First-principles data

1. Co5Pd (space group R32, no. 155), nickel-for-cobalt substitution (next to 9 Co and 3 Pd), 1/20 substitution: SevenNet-l3i5 (machine-learned potential) energy of substitution -0.4 eV
2. RuNi2AgAl4 (space group P4/mmm), Li substituting for Ag, 1 in 4: DFT-LDA energy of substitution -0.5 eV
3. ordered AlP0.5As0.5 (space group P-4m2, no. 115), titanium-for-aluminum substitution (next to 4 P), 1/16 substitution: DFT-LDA (remark: doubtful: it includes the strain energy of another functional's geometry) energy of substitution 1.1 eV
4. R8 Si (space group R-3), C substituting for Si (site 2 of 2), 1 in 32: GGA-PBEsol (remark: doubtful) energy of substitution 1.4 eV
5. indium(I) iodide (space group Cmcm, no. 63), tellurium-for-iodine substitution, 1/12 substitution: MACE-MPA-0 (machine-learned potential) (remark: doubtful: it includes the strain energy of another functional's geometry) energy of substitution 1.2 eV
6. MgSnAs2 (space group R3m, no. 160), tellurium-for-arsenic substitution (next to 3 Mg and 1 Sn), 1/14 substitution: PBE+D3(BJ) (remark: doubtful: it includes the strain energy of another functional's geometry) energy of substitution -0.4 eV
7. boron nitride (space group Cmc2_1, no. 36), silicon-for-nitrogen substitution, +1% (11-20) epitaxial strain, dopant fraction 1/16: GGA-PBEsol energy of substitution 11.1 eV
8. ordered Mg0.75Zn0.25S (space group Pm-3m, no. 221), aluminum-for-zinc substitution, 1/4 substitution: WC (remark: doubtful) energy of substitution -0.8 eV
9. SnPt2Se6 (space group P-3m1, no. 164), phosphorus-for-selenium substitution (site 1 of 3), 1/24 substitution: r²SCAN+D3(BJ) energy of substitution 0.5 eV
10. CsHg2 (space group Fd-3m), Rb substituting for Cs, 1 in 8: GGA-PBE (remark: doubtful) energy of substitution 0.0 eV
11. SrAl2Si2 (space group P-3m1, no. 164), indium-for-silicon substitution, 1/12 substitution: GGA-PBEsol energy of substitution 1.1 eV
12. ordered AlTe0.25Se0.25S0.5 (space group P3m1, no. 156), zinc-for-aluminum substitution (site 3 of 4), 1/16 substitution: PBE+D3(BJ) energy of substitution 0.9 eV